Calculated properties

| Formula | System | Theory | Remark | Result |
|---|---|---|---|---|
| hydroxylated α-Al2O3 substrate, (0001) face, bridging OH site density 15.3 nm⁻² | reaction O-H* + HfCl4 → O-HfCl3* + HCl (first ligand exchange), 1.37 nm² surface cell | transition-state theory on RPBE//r²SCAN+rVV10 | r2SCAN+rVV10 missed its lab check on barriers | log₁₀ of the first-order rate constant for reaction from the adsorbed state, in s⁻¹, at 100 °C 2.1; log₁₀ of the first-order rate constant for reaction from the adsorbed state, in s⁻¹, at 200 °C 4.4; log₁₀ of the first-order rate constant for reaction from the adsorbed state, in s⁻¹, at 300 °C 5.9; log₁₀ of the first-order rate constant for reaction from the adsorbed state, in s⁻¹, at 400 °C 7.0 |
| clean a-HfO2 | reaction Hf* + NbF5(g) → [1 Nb in Hf's place, with 1 F adsorbed]* + HfF4(g) at a top Hf atom (originally bonded to 5 O), 1.19 nm² surface cell | ωB97M-V//r²SCAN+rVV10 | not checked against measurements; one patch of a glass that a learned potential made | ΔE_conv -1.31 eV |